Simulation summary

r2SCAN gives Cl trapped at a vacancy in hexagonal Ti (titanium) (P63/mmc, No. 194) (Cl coordinated by 5 Ti) a ħω_min of the three Cl normal modes (frozen host) of 22 meV, an intermediate ħω of the three localized Cl modes in a rigid host lattice of 36 meV and a ħω_max of the three Cl modes (fixed host) of 40 meV.
HSE06 predicts that a Si dangling bond (backed by two Si and one O) with added NH2 near the interface of HfO2/SiO2 on Si(001) (0.5 Å from the bottom SiO2/Si(001) interface (interface 4), on the Si side) (remark: one site in one model; its depth differs with its charge) has a M_tot (spin) for charge state 0 of 0.00 μB.
HSE06-D3(BJ)//r2SCAN+rVV10 gives the etch step CF3I(g) → CF3 (on 1 O and 1 Ti) + I (on 1 Ti) (CF3I breaking its C-I bond) on bare anatase TiO2(101) (1.16 nm² cell) (remark: not checked against measurements) an Ea (from the adsorbed state) of 2.37 eV, a barrier height relative to the separated reactants of 1.74 eV, an activation energy of the reverse reaction of 3.16 eV and an Ea,overall (largest value of later-state energy minus earlier-state energy) of 2.37 eV.
PBEsol on HSE06 geometries predicts that Au_Al in alpha-aluminium oxide (R-3c, No. 167) (charge 0, spin 1, about C3 symmetry, nucleus: Al with 6 O at 1.84 to 1.97 Å, 2.85 Å from the atom with the most spin, mean of 3 alike) has a ²⁷Al quadrupolar coupling constant of -1.98 MHz and a ∫(ρ↑ − ρ↓) dV over the atom's Voronoi cell of -0.002 electrons.
B3LYP-D4/C-PCM predicts that SiF3–SiH(SiH3)2 in an aqueous environment (reactant, before attack at the bond written as a dash) has a distance between the central Si and the leaving Si of 2.321 angstrom.
HISS predicts that a Si dangling bond (backed by three O) with P in place of the Si near the interface of SiO2 on Si0.75Ge0.25(001) strained to Si (at a depth of 3.6 Å in amorphous SiO2 from interface 2) (remark: one site in one model; shallow levels aren't counted) has a stable charge state for EF from EV to EC in Si0.75Ge0.25 of 0.00 e.
a mean-field microkinetic model on rev-vdW-DF2 (worse than guessing on published processes) gives thermal ALD of Rh on Rh(211) from Rh(MeCp)(chd), then NH3 (doses: 10 Pa for 2 s then 100 Pa for 10 s, with 5 s purges, chd: 1,3-cyclohexadiene) (remark: this model missed its lab check; every site acts as a step edge in the model; the precursor already loosens a ligand as it lands; the model has no sink for the precursor's carbon, so any that stays limits growth; by-products leave only because the model's crowding weakens their binding; unlimited, CVD-like growth from an endless supply of gas, with solid C favoured) a net growth per cycle (GPC) of Rh at 400 °C of 45 atoms/nm².
CCSD(T)//ωB97X-D3(BJ) predicts that the gas-phase dissociative ionization e⁻ + HfCp(NMe2) → HfCp⁺ + NMe2 + 2 e⁻ (remark: not checked against measurements; a ground state's spin is unsure) has a thermodynamic threshold (T = 0 K) of 9.99 eV.
r2SCAN gives cubic CoAl (cobalt monoaluminide) (Pm-3m, No. 221) (uniaxial tension along [111] superimposed on a constant hydrostatic tensile stress of 2 GPa, other stress components relaxed, stress and strain relative to the hydrostatic state) (remark: run without spin, though a magnetic state lies lower at the highest stress) a transverse strain ε⊥ orthogonal to [1-10] and the load under an applied tensile strain of 30% of -5.2 % and a transverse strain ε⊥ orthogonal to [1-10] and the load under an applied tensile strain of 32.5% of -5.6 %.
r2SCAN on HSE06 geometries predicts that the V_C–Si_C complex in cubic diamond (carbon) (charge +1, spin 1/2, about C2h symmetry, nucleus: Si with 6 C at 1.98 to 2.00 Å, part of the defect, 1.98 Å from the atom with the most spin) has a ∫(ρ↑ − ρ↓) dV over the atom's Voronoi cell of 0.010 electrons.
G0W0@ωB97X-D3(BJ)//ωB97X-D3(BJ) gives gaseous ZnEt(nBu) (name: butyl(ethyl)zinc) (remark: not checked against measurements) a binding energy of occupied level 2, counted from the highest, with levels of like energy grouped of 10.6 eV, a binding energy of occupied level 3, counted from the highest, with levels of like energy grouped of 11.6 eV, a binding energy of occupied level 4, counted from the highest, with levels of like energy grouped of 12.1 eV, a binding energy of occupied level 5, counted from the highest, with levels of like energy grouped of 12.5 eV, a binding energy of occupied level 6, counted from the highest, with levels of like energy grouped of 12.8 eV and a binding energy of occupied level 7, counted from the highest, with levels of like energy grouped of 13.9 eV.
PBE0-D3(BJ)/SMD//B3LYP-D4 gives the breaking of the Si-O bond in a cluster model of SiO2, Si(OSiH3)(OH)2-OH, on reaction with H2PO4⁻ in the aqueous phase (explicit solvation by 3 further H2O, 1 mol dm⁻³ etchant, by an associative mechanism) (remark: this method missed its lab check) a free energy of the pre-reaction complex with respect to the isolated reactants at 25 °C of 0.1 kJ mol⁻¹, a Gibbs free energy of the first transition state (Si-O bond formation) relative to the separated reactants at 25 °C of 41.7 kJ mol⁻¹, a free-energy difference at 25 °C (first intermediate, an adduct, minus separated reactants) of 31.6 kJ mol⁻¹, a ΔG of TS2 vs. separated reactants (H transfer, 25 °C) of 42.1 kJ mol⁻¹, a ΔG(IM2) relative to isolated reactants (adduct, T = 25 °C) of 42.3 kJ mol⁻¹ and a relative Gibbs energy of TS3 (Si-O scission, 25 °C, separated reactants = 0) of 49.7 kJ mol⁻¹.
r2SCAN+rVV10 gives an O atom (in C6O6W; bonded to C, and to 2 Hf of the surface) of reacted W(CO)6 (turned into C6H2NO6W (with NH2 from the slab, on Hf)) on aminated m-HfO2(001) with 3.8 bridging NH2/nm² and 3.8 bridging OH/nm² (θ = 0.95 nm⁻²) (remark: the surface is metastable, as it has a lower form; other products may be lower) an O–C bond length of 1.31 angstrom, a shortest O–Hf bond length to the surface of 2.24 angstrom, a maximum bond length r_max(O–Hf_surf) of 2.27 angstrom and a height relative to the topmost heavy atom of the surface before adsorption of -0.1 angstrom.
harmonic transition-state theory on r2SCAN+rVV10//rev-vdW-DF2 gives CH3CH(CH3)OH(ads) → CH3CH(CH2)OH(ads) + H(ads) on Ru(0001) at a CO precoverage of 9.8 nm⁻² (A = 1.02 nm²) (remark: the same calculation in rev-vdW-DF2 missed its lab check on clean surfaces' barriers; may be too fast, as any rise to the separated fragments isn't counted) a log10(kf/s⁻¹) at 200 °C of 3.0, a log10(kf/s⁻¹) at 300 °C of 4.6 and a log10(kf/s⁻¹) at 400 °C of 5.7.
r2SCAN on HSE06 geometries predicts that Ag_Si in zinc-blende Si0.5Ge0.5 (an ordered alloy, charge -1, spin 1, about C3v symmetry, nucleus: Ge with 3 Si at 2.36 to 2.39 Å and 1 Ag at 2.50 Å, 2.5 Å from the atom with the most spin, mean of 3 alike) (remark: the ground state is unsure) has a ∫(ρ↑ − ρ↓) dV over the atom's Voronoi cell of 0.249 electrons.
r2SCAN predicts that a Zn atom (bonded to 4 O at 1.98 to 1.99 Å) in amorphous InZnO_x (In/Zn = 1/2) (quenched structure 7, no defects) (remark: such values missed their lab check; a learned potential made the glass; the sign means little, as η is near 1) has an electric quadrupole interaction constant C_Q(⁶⁷Zn) of 11.7 MHz and an EFG tensor asymmetry of 0.90.
r2SCAN+rVV10//rev-vdW-DF2 gives the reaction Ni(iPr-dad)2* → Ni(CH3CH(CH3)NCHCHNC(CH3)CH3)(iPr-dad)* + H* on Ni/Si-terminated NiSi(111) precovered with 1.3 N(CH3)2 per nm² (1.54 nm² cell, iPr-dad: 1,4-diisopropyl-1,4-diazabutadiene) (remark: the same calculation in rev-vdW-DF2 missed its lab check on clean surfaces' barriers) an activation barrier relative to the adsorbed reactant of 0.68 eV and a TS energy shift, covered minus clean surface, gas-referenced of 0.67 eV.
r2SCAN+rVV10//rev-vdW-DF2 predicts that the surface reaction AlH(CH3)Cl_ads → AlHCl_ads + CH3_ads on Ni2Al3(10-11), Al termination (remark: this method puts whole depositions too far uphill) has a ΔrE for separately adsorbed species of 0.07 eV.
HSE06 ΔSCF on r2SCAN geometries gives an O atom (neighbours Zn at 1.98 Å (which has 4 O), In at 2.09 Å (4 O), In at 2.18 Å (6 O), In at 2.23 Å (6 O); 3.18 Å from the defect) at an O vacancy holding one H (charge +1; as H on metal; the missing O was bonded to 3 In and 1 Zn; nearest metals In at 2.1 Å, Zn at 2.4 Å, In at 2.6 Å, In at 2.7 Å and In at 3.0 Å) in amorphous InZnO_x (In/Zn = 2/1) (remark: not checked against measurements; a learned potential made the glass; includes a lasting rearrangement of the glass; without the cell's charged background, about 0.2 eV higher per unit of positive charge) an oxygen 1s core-level binding energy minus its mean value in the film without defects of 0.53 eV.
LAK on r2SCAN geometries gives an H atom (neighbours Ga at 1.68 Å (which has 4 O), Zn at 1.86 Å (4 O); nearest O at 2.44 and 2.47 Å) at interstitial H (charge -1; as H on metal; nearest metals Ga at 1.7 Å, Zn at 1.9 Å, Zn at 2.6 Å, Ga at 3.1 Å and Ga at 3.3 Å) in amorphous oxide with a metal composition of In:Ga:Zn = 1:4:1 (remark: such values missed their lab check, which had only other elements; a learned potential made the glass; usually not the lowest form at this charge) an electric quadrupole coupling constant C_Q of the ²H nucleus of 0.043 MHz and an EFG tensor asymmetry of 0.53.
HSE06 predicts that the Mg_Ga–Mg_Ga complex in wurtzite gallium(III) nitride (charge -1, spin 1/2, about Cs symmetry, nucleus: N with 2 Ga at 1.93 Å and 2 Mg at 2.10 to 2.14 Å, with the most spin) has a p-orbital spin population in the atom's PAW sphere of 0.469 electrons.
r2SCAN+rVV10 on rescaled r2SCAN geometries gives H trapped at a vacancy of Si in cubic CoSi2 (cobalt disilicide) (Fm-3m, No. 225) (H coordinated by 1 Si and 2 Co, vacancy formation energy included, H referenced to H2 gas and removed Si to elemental Si) (remark: not checked against measurements) a heat of solution without zero-point correction of 2.39 eV and a ΔE_sol (with r2SCAN ZPE correction) of 2.42 eV.
r2SCAN with a full core hole predicts that an O atom (neighbours Zn at 1.93 Å (which has 4 O), Zn at 2.11 Å (4 O), In at 2.18 Å (5 O), In at 2.33 Å (5 O); 2.49 Å from the defect) at an O vacancy (charge +2; the missing O was bonded to 1 In and 3 Zn; nearest metals Zn at 2.2 Å, In at 2.3 Å, Zn at 2.5 Å, Zn at 2.5 Å and Zn at 3.4 Å) in amorphous In-Ga-Zn oxide (In:Ga:Zn = 3:1:2) (1 eV broadening, energy scale calibrated to ZnO's measured peak) (remark: not checked against measurements; a learned potential made the glass) has a σ_peak (O K-edge absorption, 1st of 5 peaks) of 0.85 Mb, an O K-edge absorption cross section at the 2nd of 5 peaks of 0.87 Mb, an oxygen K-edge X-ray absorption cross section at peak 3 of 5 of 0.85 Mb, a cross section at the 4th of 5 maxima in the O K-edge XANES of 0.54 Mb and a cross section at the 5th of 5 maxima in the O K-edge XANES of 0.48 Mb.
r2SCAN+rVV10 predicts that the reaction SiH2(g) + Cl* → SiH2Cl* (insertion in a surface bond) at a surface Ge atom on Cl-covered Ge(001)-2×1 (2.56 nm² cell) (remark: not checked against measurements; a structure isn't fully relaxed; other bonds change too) has an energy of the product relative to the separated reactants of -3.38 eV.